Relaxed structures from a DFT study of Cu on In's site at the P core of the 90° Shockley partial in InP (F-43m)

They can include metastable forms and reference structures, such as a clean host or a free molecule. Learned potentials proposed many of the starting structures, and made any amorphous part.

The defect in the dipole's cell (CuIn287P288), relaxed in r2SCAN:
576
Lattice="20.4103 -20.5032 0.021 22.9027 20.5032 -0.0398 0 0 16.707" pbc="T T T"
P 11.417 -10.674 0.023
In 8.958 -6.367 0.015
In 30.673 -6.301 0
P 37.681 -3.928 -0.002
P 8.867 -3.803 0.014
In 3.963 -2.983 0.009
In 1.113 0.426 0.004
In 8.255 0.431 0.047
P 36.879 2.936 -0.004
P 22.069 2.985 -0.015
In 17.365 3.895 -0.013
P 17.423 6.437 0.001
P 24.599 6.413 -0.008
P 31.882 6.352 0.038
In 34.304 7.242 -0.007
In 19.823 7.276 -0.007
In 27.024 7.255 -0.002
P 19.833 9.828 0.004
P 27.055 9.821 -0.006
In 15.033 10.645 0.03
In 22.231 10.688 -0.009
In 29.474 10.682 0.008
P 22.179 13.247 -0.014
P 29.446 13.25 -0.014
In 17.377 14.029 -0.004
In 24.584 14.099 -0.02
In 19.626 17.491 -0.03
P 3.543 -0.443 0.07
In 14.645 0.633 0.14
In 31.858 3.768 0.108
P 14.991 13.188 0.086
In 33.075 -3.09 0.297
P 33.923 -0.627 0.902
In 11.935 0.631 1.635
P 35.997 -0.629 1.741
P 12.747 -3.741 1.939
In 12.67 -6.325 2.033
In 22.571 -2.979 2.048
P 30.045 -0.503 1.993
P 22.952 -0.433 2.046
In 25.407 0.422 1.964
In 40.847 0.444 2.041
P 11.416 3.088 2.024
In 6.755 3.906 2.038
In 9.06 7.299 2.03
P 22.845 20.054 2.046
P 17.626 -17.51 2.091
In 20.036 -16.65 2.096
P 19.914 -14.096 2.093
P 27.083 -14.055 2.067
In 15.029 -13.272 2.098
In 22.32 -13.24 2.091
P 15.038 -10.69 2.093
P 22.288 -10.685 2.086
P 29.446 -10.668 2.074
In 31.845 -9.855 2.075
In 10.212 -9.775 2.115
In 17.466 -9.828 2.093
In 24.687 -9.817 2.085
P 17.523 -7.259 2.096
P 24.725 -7.266 2.081
P 31.818 -7.319 2.061
P 10.227 -7.185 2.104
In 19.954 -6.408 2.086
In 27.128 -6.415 2.075
P 27.244 -3.864 2.066
P 5.227 -3.817 2.108
P 20.128 -3.847 2.082
In 29.658 -3.063 2.053
In 36.488 -3.144 2.095
In 15.265 -2.963 2.055
In 7.649 -2.917 2.14
P 15.832 -0.446 2.12
In 4.8 0.432 2.128
In 18.246 0.437 2.081
P 4.398 2.976 2.072
P 18.489 2.987 2.078
P 25.713 2.976 2.053
In 35.537 3.714 2.08
In 28.176 3.793 2.052
In 20.898 3.852 2.075
In 13.786 3.977 2.08
P 35.508 6.314 2.069
P 20.998 6.409 2.084
P 28.245 6.37 2.076
P 13.832 6.501 2.081
In 30.674 7.228 2.13
In 16.244 7.276 2.094
In 23.404 7.275 2.081
P 16.238 9.817 2.114
P 23.433 9.835 2.082
P 30.703 9.814 2.096
In 18.63 10.666 2.094
In 25.846 10.692 2.081
P 18.578 13.217 2.094
P 25.812 13.256 2.073
In 20.964 14.084 2.077
In 28.228 14.124 2.078
P 20.832 16.64 2.059
In 23.22 17.507 2.051
In 34.203 -6.524 2.222
P 7.269 -0.373 2.244
P 33.031 2.882 2.248
P 34.138 -3.988 2.4
In 32.34 0.41 2.639
P 12.355 -0.451 3.922
In 28.832 0.417 4.021
In 37.076 0.421 3.987
In 26.104 -2.991 4.143
In 11.63 -2.927 4.099
P 26.444 -0.443 4.121
P 39.562 -0.439 4.057
P 14.925 2.997 4.136
P 36.848 2.967 4.149
P 7.872 3.106 4.148
In 24.509 3.844 4.142
In 39.286 3.833 4.131
In 10.25 3.964 4.148
P 10.252 6.497 4.121
P 24.435 16.645 4.145
In 19.624 17.523 4.133
P 21.23 -17.522 4.182
In 23.628 -16.661 4.185
P 16.276 -14.109 4.18
P 23.507 -14.108 4.179
In 18.696 -13.25 4.179
In 25.899 -13.246 4.174
P 11.421 -10.684 4.195
P 18.678 -10.69 4.177
P 25.853 -10.697 4.173
In 28.248 -9.862 4.168
In 13.835 -9.778 4.173
In 21.093 -9.833 4.174
P 21.143 -7.275 4.171
P 28.248 -7.326 4.171
P 13.864 -7.19 4.154
In 30.661 -6.582 4.181
In 16.315 -6.371 4.178
In 23.552 -6.405 4.165
In 9.026 -6.252 4.197
P 30.635 -4.064 4.167
P 37.688 -3.901 4.201
P 16.44 -3.801 4.181
P 23.695 -3.85 4.158
P 9.058 -3.641 4.203
In 3.936 -2.993 4.186
In 18.918 -2.975 4.162
P 3.55 -0.448 4.17
P 19.332 -0.434 4.207
In 1.139 0.43 4.15
In 14.73 0.437 4.236
In 21.782 0.43 4.153
P 29.356 2.941 4.181
P 22.082 2.982 4.156
In 17.322 3.848 4.171
P 31.878 6.347 4.243
P 17.405 6.402 4.182
P 24.614 6.41 4.16
In 34.308 7.229 4.164
In 12.645 7.319 4.171
In 19.805 7.255 4.174
In 27.037 7.265 4.159
P 19.823 9.809 4.179
P 27.078 9.839 4.163
P 12.628 9.854 4.165
In 15.042 10.628 4.211
In 22.221 10.676 4.172
In 29.499 10.723 4.175
P 22.17 13.234 4.166
P 29.505 13.307 4.16
In 17.383 14.048 4.188
In 24.573 14.088 4.159
In 31.848 3.764 4.331
P 15.014 13.164 4.262
In 8.356 0.59 4.39
In 32.92 -3.127 4.495
P 32.248 -0.634 5.124
In 10.836 0.597 5.672
P 30.17 -0.629 5.945
P 36.121 -0.503 6.138
In 40.818 0.428 6.147
P 20.109 -3.85 6.247
In 29.58 -3.123 6.241
In 22.536 -2.979 6.247
P 22.942 -0.438 6.245
In 25.357 0.454 6.235
P 11.436 3.042 6.185
P 25.688 3 6.248
In 20.901 3.839 6.247
In 28.131 3.848 6.241
In 13.817 3.89 6.24
P 13.826 6.442 6.243
In 9.059 7.289 6.226
P 25.801 13.234 6.245
In 28.213 14.098 6.243
P 20.821 16.653 6.23
In 23.212 17.518 6.23
P 22.853 20.07 6.194
P 17.6 -17.522 6.263
In 20.017 -16.665 6.268
P 19.902 -14.107 6.27
P 27.08 -14.065 6.276
In 22.31 -13.252 6.269
In 15.071 -13.229 6.27
P 15.054 -10.661 6.258
P 22.277 -10.694 6.266
P 29.446 -10.673 6.26
In 31.848 -9.863 6.291
In 10.216 -9.776 6.282
In 17.48 -9.818 6.262
In 24.676 -9.827 6.258
P 17.531 -7.256 6.253
P 24.707 -7.276 6.26
P 31.837 -7.328 6.3
P 10.232 -7.186 6.28
In 19.958 -6.407 6.256
In 27.111 -6.446 6.26
In 12.673 -6.312 6.266
P 5.199 -3.851 6.265
P 27.187 -3.895 6.254
P 12.749 -3.723 6.276
In 36.497 -3.052 6.281
In 7.607 -2.927 6.272
In 15.259 -2.92 6.298
P 6.994 -0.436 6.319
In 4.622 0.423 6.3
In 18.136 0.433 6.307
P 4.38 2.98 6.261
P 18.49 2.979 6.256
In 35.635 3.837 6.28
In 6.749 3.891 6.265
P 21.001 6.4 6.257
P 28.231 6.41 6.261
P 35.556 6.399 6.255
In 16.227 7.261 6.274
In 23.409 7.26 6.251
In 30.663 7.26 6.306
P 16.232 9.807 6.299
P 23.432 9.822 6.256
P 30.7 9.835 6.271
In 18.628 10.655 6.267
In 25.846 10.671 6.254
P 18.582 13.205 6.269
In 20.963 14.094 6.25
In 34.228 -6.523 6.371
P 15.676 -0.381 6.428
P 33.217 2.936 6.431
P 34.182 -3.982 6.498
In 33.836 0.455 6.823
P 10.569 -0.444 8.033
In 29.132 0.43 8.192
In 37.357 0.398 8.173
In 25.891 -13.198 8.349
P 25.87 -10.652 8.349
In 28.272 -9.809 8.345
P 13.898 -7.235 8.33
In 16.339 -6.4 8.349
P 16.496 -3.844 8.344
P 23.694 -3.838 8.341
In 26.105 -2.963 8.339
In 11.271 -2.913 8.264
P 19.376 -0.456 8.339
P 39.748 -0.455 8.284
P 26.639 -0.433 8.251
In 21.783 0.436 8.328
P 36.877 2.932 8.349
P 7.933 2.982 8.326
P 22.078 2.986 8.341
P 29.39 2.974 8.31
P 15.006 3.117 8.336
In 39.29 3.847 8.327
In 10.288 3.904 8.283
In 17.384 3.91 8.347
In 24.5 3.856 8.343
P 10.252 6.448 8.302
P 24.602 6.413 8.348
In 34.305 7.245 8.348
In 12.646 7.279 8.335
In 19.835 7.286 8.348
In 22.235 10.692 8.344
P 22.178 13.249 8.34
P 29.439 13.241 8.34
In 24.584 14.099 8.333
P 24.449 16.656 8.317
In 19.622 17.49 8.331
P 21.216 -17.525 8.359
In 23.611 -16.658 8.364
P 16.28 -14.096 8.363
P 23.509 -14.101 8.358
In 18.7 -13.241 8.361
P 11.417 -10.672 8.376
P 18.675 -10.679 8.356
In 13.843 -9.807 8.353
In 21.091 -9.825 8.355
P 21.138 -7.264 8.351
P 28.298 -7.26 8.352
In 8.949 -6.375 8.371
In 23.549 -6.399 8.35
In 30.697 -6.419 8.379
P 30.771 -3.858 8.372
P 37.672 -3.926 8.37
P 8.853 -3.818 8.37
In 3.958 -2.984 8.362
In 18.948 -2.991 8.351
P 3.535 -0.445 8.424
In 1.107 0.424 8.358
In 8.182 0.408 8.394
P 31.882 6.357 8.392
P 17.441 6.451 8.357
In 27.026 7.251 8.36
P 12.632 9.819 8.356
P 19.838 9.836 8.357
P 27.054 9.816 8.351
In 15.032 10.639 8.39
In 29.471 10.677 8.363
In 17.379 14.031 8.355
In 14.55 0.604 8.548
In 31.865 3.775 8.467
P 14.992 13.184 8.451
In 33.172 -3.09 8.659
P 33.927 -0.614 9.257
In 12.057 0.602 9.804
P 35.999 -0.633 10.097
P 12.758 -3.724 10.281
P 17.626 -17.511 10.445
P 19.913 -14.097 10.447
P 27.082 -14.06 10.421
In 22.319 -13.241 10.446
P 15.038 -10.691 10.447
P 22.286 -10.686 10.44
P 29.442 -10.67 10.429
In 17.466 -9.828 10.448
In 24.685 -9.817 10.441
P 24.719 -7.265 10.436
In 19.952 -6.407 10.445
In 27.12 -6.413 10.44
In 12.674 -6.305 10.383
P 27.224 -3.86 10.419
In 22.561 -2.975 10.447
In 15.286 -2.931 10.407
P 30.045 -0.502 10.353
P 22.959 -0.432 10.409
In 25.411 0.427 10.356
In 40.85 0.444 10.399
P 4.39 2.974 10.425
P 11.426 3.042 10.367
P 18.512 2.985 10.432
P 25.714 2.98 10.419
In 35.537 3.715 10.435
In 28.177 3.792 10.445
In 6.75 3.899 10.384
In 20.908 3.854 10.434
In 13.783 3.958 10.394
P 35.508 6.315 10.423
P 21.006 6.411 10.437
P 28.247 6.37 10.442
P 13.836 6.49 10.436
In 9.059 7.296 10.38
In 16.243 7.275 10.445
In 23.409 7.276 10.438
P 23.435 9.836 10.436
In 18.631 10.667 10.448
In 25.848 10.691 10.437
P 25.81 13.254 10.426
In 20.965 14.085 10.432
In 28.225 14.121 10.431
P 20.831 16.641 10.417
In 23.219 17.508 10.406
P 22.85 20.056 10.409
In 20.035 -16.651 10.451
In 15.029 -13.272 10.452
In 10.214 -9.772 10.47
In 31.838 -9.849 10.458
P 17.523 -7.259 10.45
P 31.809 -7.309 10.482
P 10.233 -7.183 10.455
P 5.221 -3.821 10.461
P 20.122 -3.846 10.451
In 36.471 -3.151 10.477
In 29.632 -3.05 10.481
In 7.644 -2.923 10.494
P 15.916 -0.442 10.458
In 4.783 0.43 10.489
In 18.289 0.428 10.45
In 30.676 7.229 10.488
P 16.239 9.817 10.471
P 30.705 9.814 10.451
P 18.578 13.218 10.452
In 34.203 -6.524 10.584
P 7.24 -0.383 10.612
P 33.032 2.881 10.602
P 34.112 -3.994 10.804
In 32.341 0.409 11.01
P 12.329 -0.425 12.191
In 37.074 0.423 12.346
In 11.643 -2.891 12.437
P 39.561 -0.438 12.413
P 21.232 -17.522 12.538
In 23.63 -16.661 12.54
P 16.277 -14.108 12.534
P 23.508 -14.108 12.534
In 18.697 -13.249 12.534
In 25.9 -13.244 12.526
P 11.421 -10.685 12.549
P 18.68 -10.688 12.531
P 25.854 -10.697 12.526
In 28.248 -9.853 12.521
In 13.835 -9.776 12.525
In 21.095 -9.831 12.53
P 21.146 -7.273 12.526
P 28.236 -7.323 12.53
P 13.865 -7.189 12.503
In 16.316 -6.372 12.533
In 23.555 -6.4 12.528
In 9.03 -6.248 12.545
P 16.442 -3.805 12.537
P 23.739 -3.85 12.528
P 9.068 -3.638 12.55
In 3.939 -2.993 12.54
In 18.916 -2.974 12.528
P 26.46 -0.468 12.486
P 3.561 -0.446 12.547
In 28.868 0.349 12.453
In 1.147 0.431 12.515
In 14.718 0.412 12.519
In 21.809 0.432 12.528
P 14.924 2.982 12.465
P 22.088 2.985 12.518
P 36.849 2.969 12.503
P 7.874 3.103 12.495
In 17.315 3.841 12.506
In 24.513 3.847 12.511
In 39.287 3.834 12.485
In 10.255 3.959 12.452
P 17.407 6.397 12.53
P 24.616 6.412 12.519
P 10.252 6.495 12.47
In 34.307 7.228 12.518
In 12.643 7.319 12.516
In 19.805 7.254 12.523
In 27.039 7.267 12.522
P 19.825 9.808 12.531
P 27.08 9.84 12.52
P 12.629 9.854 12.532
In 22.222 10.676 12.525
In 29.5 10.725 12.529
P 22.173 13.234 12.519
P 29.508 13.309 12.513
In 17.38 14.046 12.546
In 24.575 14.09 12.513
P 24.438 16.647 12.498
In 19.622 17.524 12.491
In 30.609 -6.462 12.565
P 37.686 -3.902 12.568
In 26.185 -3.033 12.581
P 19.371 -0.439 12.575
P 29.37 2.9 12.553
P 31.879 6.342 12.598
In 15.041 10.63 12.566
P 15.012 13.165 12.623
P 30.473 -3.939 12.676
In 8.354 0.588 12.738
In 31.848 3.757 12.692
In 32.831 -3.12 12.892
P 32.24 -0.621 13.482
In 10.862 0.618 13.965
P 30.18 -0.865 14.29
P 36.118 -0.499 14.494
In 40.817 0.43 14.503
P 11.424 3.058 14.519
In 13.801 3.894 14.538
P 17.603 -17.519 14.617
In 20.02 -16.662 14.623
P 19.905 -14.104 14.624
P 27.084 -14.061 14.629
In 15.072 -13.227 14.623
In 22.313 -13.247 14.622
P 15.055 -10.659 14.61
P 22.285 -10.69 14.62
P 29.445 -10.667 14.613
In 10.216 -9.776 14.636
In 17.482 -9.817 14.617
In 24.685 -9.817 14.612
In 31.836 -9.825 14.639
P 17.534 -7.255 14.608
P 24.724 -7.269 14.612
P 31.811 -7.289 14.65
P 10.232 -7.186 14.631
In 19.962 -6.407 14.613
In 27.117 -6.385 14.618
In 12.672 -6.315 14.614
P 20.124 -3.851 14.606
P 27.471 -3.877 14.588
P 5.206 -3.847 14.619
P 12.744 -3.727 14.617
Cu 29.619 -3.098 14.609
In 22.561 -2.989 14.607
In 36.471 -3.049 14.636
In 7.618 -2.935 14.615
In 15.251 -2.94 14.647
P 22.958 -0.444 14.615
In 18.144 0.433 14.643
In 25.38 0.437 14.599
P 4.39 2.982 14.616
P 18.475 2.979 14.604
P 25.696 2.99 14.606
In 20.892 3.841 14.601
In 28.145 3.83 14.604
In 35.637 3.838 14.634
In 6.758 3.896 14.61
P 13.829 6.44 14.587
P 20.996 6.4 14.611
P 28.235 6.397 14.617
P 35.558 6.401 14.608
In 9.063 7.296 14.572
In 16.228 7.261 14.616
In 23.405 7.262 14.605
P 23.432 9.824 14.61
P 30.7 9.834 14.624
In 18.63 10.652 14.619
In 25.845 10.676 14.607
P 18.587 13.202 14.622
P 25.804 13.238 14.598
In 20.966 14.093 14.604
In 28.218 14.1 14.595
P 20.828 16.652 14.581
In 23.217 17.519 14.583
P 22.852 20.07 14.551
In 34.208 -6.508 14.722
P 7.039 -0.436 14.701
P 15.667 -0.394 14.735
In 4.655 0.428 14.67
In 30.663 7.257 14.661
P 16.235 9.805 14.651
P 33.224 2.937 14.787
P 34.155 -3.971 14.859
In 33.829 0.452 15.181
P 10.709 -0.413 16.394
In 29.183 0.344 16.456
In 37.355 0.401 16.525
P 30.667 -3.743 16.564
In 26.219 -3.008 16.612
In 11.295 -2.925 16.619
P 26.666 -0.456 16.604
P 39.744 -0.455 16.636
In 10.288 3.923 16.613
P 21.223 -17.522 16.713
In 23.618 -16.656 16.718
P 16.282 -14.093 16.716
P 23.513 -14.098 16.711
In 18.702 -13.239 16.714
In 25.894 -13.192 16.7
P 18.679 -10.677 16.71
P 25.877 -10.647 16.702
In 13.843 -9.809 16.706
In 21.096 -9.823 16.706
In 28.278 -9.794 16.697
P 21.147 -7.263 16.705
P 28.306 -7.251 16.699
P 13.896 -7.236 16.681
In 16.338 -6.404 16.702
In 23.56 -6.397 16.697
P 16.49 -3.845 16.698
P 23.764 -3.843 16.677
In 18.945 -2.996 16.698
P 19.352 -0.455 16.694
In 21.77 0.435 16.677
P 29.402 2.92 16.654
P 7.941 2.992 16.681
P 14.945 3.141 16.684
In 39.291 3.85 16.68
In 24.496 3.855 16.688
P 10.254 6.46 16.655
In 12.649 7.281 16.674
P 12.636 9.818 16.685
P 24.454 16.657 16.67
